{"formula": "dinickel silicide", "sg": "Pnma", "case": "freestanding [010]-oriented nanowire, 0.81 nm in diameter,, 18 atoms per repeat, as Ni12Si6", "xc": "r²SCAN", "remark": "partly reconstructed from the ideal cut", "average change in bond distances from the unrelaxed bulk cut to the optimized geometry [%]": -1.4, "maximum transverse internuclear separation d_max in the wire [Å]": 7.2}